Computed values

crystal & space group & case & theory & remark & result \\
\hline
Ir$_4$MgSr$_2$Ge$_3$ & P$\bar{4}$m2 & - & DFT-r2SCAN & - & plasma frequency 3.57 eV; rms Fermi velocity 5.18 ×10⁵ m/s; resistivity times mean free path 20.3 ×10⁻¹⁶ Ω m²; lowest plasma frequency 3.40 eV; highest plasma frequency 3.65 eV; resistivity times mean free path along best axis 19.0 ×10⁻¹⁶ Ω m² \\
AuAgK$_2$O$_4$ & Amm2 & - & r2SCAN shifted to the HSE06 gap & - & theoretical onset above band gap 0.72 eV; onset of direct absorption at 10 per μm 3.32 eV; direct absorption at 589 nm 0.00 per μm; efficiency of an ideal solar cell 0.5 μm thick by direct absorption 3.7 % \\
PbNa$_3$Cs$_3$Br$_8$ & R$\bar{3}$m & - & r2SCAN shifted to the HSE06 gap+SOC & - & onset of direct absorption at 1 per μm 4.16 eV; theoretical onset above band gap 0.26 eV; onset of direct absorption at 10 per μm 4.16 eV; direct absorption at 589 nm 0.00 per μm; efficiency of an ideal solar cell 0.5 μm thick by direct absorption 0.0 % \\
NbS4I & C2/c & - & r2SCAN+rVV10 & - & volume 25.8 Å³ per atom \\
HfNi4Al3 & P4/mmm & - & DFT-r2SCAN & - & resistivity times mean free path along worst axis 10.6 ×10⁻¹⁶ Ω m² \\
SnNp$_3$Rb$_3$S$_8$ & R$\bar{3}$m & 119Sn Mössbauer resonance & r2SCAN+rVV10 & - & isomer shift against CaSnO3 or SnO2 (Sn) 2.56 mm/s; quadrupole splitting (Sn) -0.10 mm/s; field gradient Vzz (Sn) 1.15 ×10²¹ V/m²; field gradient's asymmetry (Sn) 0.75 \\
Cs8AmO6 & R-3 & - & r2SCAN+rVV10 & - & net moment 0.00 μB per atom \\
CoNa2Te2F & P-3m1 & - & DFT-r2SCAN & - & theoretical band gap with spin-orbit coupling 0.00 eV \\
CuHf$_4$Ge$_4$ & C2/m & - & DFT-r2SCAN & - & field gradient Vzz (Cu) -2.94 ×10²¹ V/m²; field gradient's asymmetry (Cu) 0.29; quadrupole coupling size (Cu) 15.6 MHz; highest NQR line (Cu) 7.92 MHz \\
Sc$_6$SbP$_3$S$_2$ & C2/m & - & DFT-r2SCAN & - & mean interband ε2 from 800 to 2500 nm 5.4 \\
Zn$_9$Ag$_2$Mg & R$\bar{3}$m & - & DFT-r2SCAN & - & plasma frequency 4.54 eV; rms Fermi velocity 8.41 ×10⁵ m/s; resistivity times mean free path 22.5 ×10⁻¹⁶ Ω m²; lowest plasma frequency 4.24 eV; highest plasma frequency 5.08 eV; resistivity times mean free path along best axis 19.3 ×10⁻¹⁶ Ω m² \\
Zn$_{16}$RhLa$_2$ & R3m & - & DFT-r2SCAN & - & interband ε2 (0.5 eV) 130; interband ε2 (0.75 eV) 73; interband ε2 (1 eV) 51; interband ε2 (1.25 eV) 37; interband ε2 (1.5 eV) 31; interband ε2 (2 eV) 25 \\
TiSiAs & P4/nmm & - & DFT-r2SCAN & metallic, and in good metals electrons carry most of the heat & bulk over shear modulus 1.33; longitudinal sound speed 7.12 km/s; transverse sound speed 4.36 km/s; mean sound speed 4.82 km/s; Debye temperature 573 K; minimum lattice thermal conductivity 1.4 W/(m K) \\
C$_{16}$H$_{36}$Ag$_2$N$_4$O$_5$ & C2 & - & r2SCAN+SOC & - & valence spin splitting 3 meV; conduction spin splitting 0.00 meV \\
Au$_{10}$Cu$_2$Ca & Fmmm & - & DFT-r2SCAN & - & interband ε2 (0.5 eV) 96; interband ε2 (0.75 eV) 60; interband ε2 (1 eV) 41; interband ε2 (1.25 eV) 26; interband ε2 (1.5 eV) 15; interband ε2 (2 eV) 8.5 \\
Pd$_2$Mg$_3$Y & P6/mmm & - & DFT-r2SCAN & - & reflectance (450 nm) 45 %; reflectance (550 nm) 57 %; reflectance (633 nm) 72 %; reflectance (650 nm) 74 % \\
BiRh$_2$Ca$_2$ & C2/c & - & DFT-r2SCAN & - & states at the Fermi level per eV per atom of its element (Ca 3d) 0.12; states at the Fermi level per eV per atom of its element (Rh 4d) 0.36; states at the Fermi level per eV per atom of its element (Bi 6s) 0.026; states at the Fermi level per eV per atom of its element (Bi 6p) 0.24 \\
Bi$_3$Ra$_4$LiO$_{12}$ & Im$\bar{3}$m & - & DFT-r2SCAN & - & r2SCAN gap without the coupling 0.86 eV \\
PaNaKCl$_6$ & P$\bar{3}$1c & - & r2SCAN+rVV10 & - & distance to the next valence band of its spin 0.00 eV \\
Cs3Pb2F9 & P-3m1 & - & DFT-r2SCAN & - & states at Fermi level with spin-orbit coupling 0.02 per eV per atom \\
Ba$_3$P$_4$ & Fdd2 & - & r2SCAN+SOC & - & valence spin splitting 1 meV; conduction spin splitting 0.00 meV \\
RbCaBi & P4/nmm & - & r2SCAN+rVV10 & - & electron density of states mass 0.19 m_e; effective density of conduction states at 300 K 2.1e+18 per cm³; distance to the next conduction band 0.99 eV; hole mass 2.6 m_e; hole density of states mass 9.3 m_e; effective density of valence states at 300 K 7.1e+20 per cm³ \\
ScPdBaS$_3$ & Cmcm & - & DFT-r2SCAN & - & electrons per atom (filled shells, Ba 5p) 6.0; band centre from the Fermi level (filled shells, Ba 5p) -12.87 eV; electrons per atom (filled shells, Pd 4d) 9.0; band centre from the Fermi level (filled shells, Pd 4d) -2.76 eV; electrons per atom (filled shells, Sc 3d) 1.7; electrons per atom (filled shells, S 3p) 4.9 \\
CaPtAuIn2 & P4/nmm & - & DFT-r2SCAN & - & states at the Fermi level per eV per atom of its element (Ca 3d) 0.42; states at the Fermi level per eV per atom of its element (Pt 5d) 0.28; states at the Fermi level per eV per atom of its element (Au 5d) 0.088; states at the Fermi level per eV per atom of its element (In 5s) 0.062; states at the Fermi level per eV per atom of its element (In 5p) 0.60 \\